Computed values

Crystal & Symmetry & Case & Functional & Remark & Result \\
\hline
alpha-Sn & Fd-3m & -1% biaxial strain in the (111) plane & MACE-MPA-0 (machine-learned potential) & - & energy relative to the unstrained cell 1.171 meV/atom; mean in-plane stress, positive in tension -0.533 GPa \\
AlIn & P4/mmm & +1.5% uniaxial strain along [001] & PET-OMat-S (machine-learned potential) & doubtful: it relaxed to a cell whose proportions differ from the given one's by over 8% & energy relative to the unstrained cell 0.322 meV/atom; uniaxial stress, positive in tension 0.344 GPa \\
ordered PbS$_{0.25}$Se$_{0.75}$ & No. 166 & -1% [11$\bar{2}$0] uniaxial strain & PBEsol & - & energy relative to the unstrained cell 0.525 meV/atom; uniaxial stress, positive in tension -0.586 GPa \\
MoPt2-type VNi$_2$ & - & (010) biaxial strain, ε = -1.5% & MEAM (force field) & doubtful: it relaxed to a cell whose proportions differ from the given one's by over 8% & energy relative to the unstrained cell 9.037 meV/atom; mean in-plane stress, positive in tension -8.128 GPa \\
Sc3Al2N5 & R-3m & -4.5% biaxial strain in the (0001) plane, other dimensions held & AM05 & - & energy relative to the unstrained cell 82.93 meV/atom; mean in-plane stress, positive in tension -32.07 GPa \\
TaNb3P4 & C2 & +1.5% uniaxial strain along [100] & PBEsol & - & energy relative to the unstrained cell 4.209 meV/atom; uniaxial stress, positive in tension 5.924 GPa \\
MnFe$_2$Co & No. 12 & -2.4% [100] uniaxial strain & MEAM (force field) & - & energy relative to the unstrained cell 4.911 meV/atom; uniaxial stress, positive in tension -5.484 GPa \\
Pt3In2 & P63/mmc & -1.5% uniaxial strain along [0001] & PET-OMAD-S (machine-learned potential) & - & energy relative to the unstrained cell 2.110 meV/atom; uniaxial stress, positive in tension -2.535 GPa \\
CdZnTe2 & R3m & -1.5% biaxial strain in the (0001) plane & bond-order (force field) & - & energy relative to the unstrained cell 2.745 meV/atom; mean in-plane stress, positive in tension -1.031 GPa \\
YSc2N3 & P-3m1 & +1.6% uniaxial strain along [1-100], other dimensions held & PBEsol & - & energy relative to the unstrained cell 3.692 meV/atom; uniaxial stress, positive in tension 5.921 GPa \\
Y$_2$GaSn$_2$As & No. 38 & -0.8% [100] uniaxial strain & PBE & doubtful & energy relative to the unstrained cell 0.367 meV/atom \\
BaGaGeH & No. 156 & (11$\bar{2}$0) biaxial strain, ε = +1.5% & PET-OMat-S (machine-learned potential) & - & energy relative to the unstrained cell 2.806 meV/atom; mean in-plane stress, positive in tension 1.325 GPa \\
ordered Na$_{0.5}$Li$_{0.5}$CuSe & No. 71 & (001) biaxial strain, ε = -2% & PET-OMat-S+D3(BJ) (machine-learned potential) & - & energy relative to the unstrained cell 2.079 meV/atom; mean in-plane stress, positive in tension -0.710 GPa \\
Ti$_3$Co$_3$Si$_2$Ge & No. 174 & +2% equibiaxial strain in (0001), other strain components zero & CHGNet 0.3.0 (machine-learned potential) & - & energy relative to the unstrained cell 10.36 meV/atom; mean in-plane stress, positive in tension 5.931 GPa \\
CaMg$_2$Sb$_2$ & No. 164 & (10$\bar{1}$0) biaxial strain, ε = +1.2% & PET-MAD-S 1.6 (machine-learned potential) & - & energy relative to the unstrained cell 1.868 meV/atom; mean in-plane stress, positive in tension 0.891 GPa \\
Rb$_2$NiF$_6$ & No. 225 & (001) biaxial strain, ε = +3% & PET-OMat-S+D3(BJ) (machine-learned potential) & - & energy relative to the unstrained cell 2.843 meV/atom; mean in-plane stress, positive in tension 0.878 GPa \\
δ-WN & - & +1.6% equibiaxial strain in (0001), other strain components zero & SevenNet-l3i5 (machine-learned potential) & - & energy relative to the unstrained cell 14.56 meV/atom; mean in-plane stress, positive in tension 13.62 GPa \\
Mo3WS8 & Imm2 & -0.75% uniaxial strain along [001] & MACE-MPA-0+D3(BJ) (machine-learned potential) & - & energy relative to the unstrained cell 0.874 meV/atom; uniaxial stress, positive in tension -2.083 GPa \\
SnSb$_2$Te$_4$ & - & isolated sheet, ε$_{biax}$ = +1.5% in plane & PET-MAD-S 1.6 (machine-learned potential) & - & energy relative to the unstrained cell 2.517 meV/atom; mean in-plane stress, positive in tension 1.126 N/m \\
MgZn7O8 & Pm & +0.8% uniaxial strain along [010] & rigid-ion Morse (force field) & - & energy relative to the unstrained cell 0.231 meV/atom; uniaxial stress, positive in tension 0.790 GPa \\
PtNi$_3$ & No. 65 & +1.5% [010]/[100] shear strain & MEAM (force field) & - & energy relative to the unstrained cell 0.823 meV/atom; shear stress 1.448 GPa \\
wurtzite AlSb & - & (10$\bar{1}$0) biaxial strain, ε = -1.5% & PBEsol & - & energy relative to the unstrained cell 4.599 meV/atom; mean in-plane stress, positive in tension -1.669 GPa \\
Ti3W3Ir2 & Pmm2 & -2.4% biaxial strain in the (001) plane & MACE-MPA-0 (machine-learned potential) & - & energy relative to the unstrained cell 29.17 meV/atom; mean in-plane stress, positive in tension -13.53 GPa \\
ordered In$_{0.5}$Ga$_{0.5}$P$_{0.5}$As$_{0.5}$ & No. 156 & +1% equibiaxial strain in (11$\bar{2}$0), other strain components zero & PBEsol & - & energy relative to the unstrained cell 2.278 meV/atom; mean in-plane stress, positive in tension 1.579 GPa \\
ordered ScGa$_{0.5}$Al$_{0.5}$O$_3$ & No. 8 & -1% [010] uniaxial strain & PBEsol & - & energy relative to the unstrained cell 0.980 meV/atom; uniaxial stress, positive in tension -2.915 GPa \\
InB2N3 & - & sheet, +1.5% uniaxial strain in its plane, at right angles to a shortest lattice vector & PBE & - & energy relative to the unstrained cell 3.743 meV/atom; uniaxial stress, positive in tension 2.392 N/m \\
Ni5AgIn6 & Pmmm & +4.5% shear strain between [100] and [010] & CHGNet 0.3.0 (machine-learned potential) & - & energy relative to the unstrained cell 2.459 meV/atom; shear stress 0.992 GPa \\
AuCuSn2 & P3m1 & -3.6% biaxial strain in the (0001) plane & CHGNet 0.3.0 (machine-learned potential) & - & energy relative to the unstrained cell 8.844 meV/atom; mean in-plane stress, positive in tension -1.657 GPa \\
β-quartz SiO$_2$ & - & +3% equibiaxial strain in (10$\bar{1}$0), other strain components zero & PBE & - & energy relative to the unstrained cell 22.75 meV/atom; mean in-plane stress, positive in tension 8.266 GPa \\
AlPS$_2$Te$_2$ & No. 5 & +3% equibiaxial strain in (001), other strain components zero & PBE+D3 & - & energy relative to the unstrained cell 3.562 meV/atom; mean in-plane stress, positive in tension 0.662 GPa \\
TiMo$_2$NiSi$_4$ & No. 6 & under uniaxial strain of -3% in the [100] direction, other dimensions fixed & SevenNet-0 (machine-learned potential) & doubtful: it relaxed to a cell whose proportions differ from the given one's by over 8% & energy relative to the unstrained cell 10.49 meV/atom; uniaxial stress, positive in tension -8.470 GPa \\
Bi$_2$MnFeO$_6$ & No. 146 & (0001) biaxial strain, ε = -3% & PBEsol & doubtful & energy relative to the unstrained cell 18.40 meV/atom \\